Calculations on Sc3HfN4 (#194) with r2SCAN yield a shear modulus of 170 GPa and a Young's modulus of 408 GPa.

With r2SCAN+rVV10, we obtain for Zn2SnP2Te (I-4m2) a shear modulus of 36 GPa and a Young's modulus of 91 GPa.

With r2SCAN+U, we obtain for VWO4 (#65) a shear modulus of 92 GPa and a Young's modulus of 245 GPa.

Calculations on NaDyF4 (#62) with r2SCAN yield a shear modulus of 42 GPa and a Young's modulus of 107 GPa.

With r2SCAN+U, we obtain for Ba2Cu3O5 (Cmmm) a shear modulus of 50 GPa and a Young's modulus of 129 GPa.

With r2SCAN, we obtain for CsBaHfNbO6 (#216) a shear modulus of 96 GPa and a Young's modulus of 242 GPa.

With r2SCAN+rVV10, we obtain for ullmannite-type BiIrS a shear modulus of 84 GPa and a Young's modulus of 211 GPa.

Calculations on LaCuGe3 (#107) with r2SCAN yield a shear modulus of 33 GPa and a Young's modulus of 88 GPa.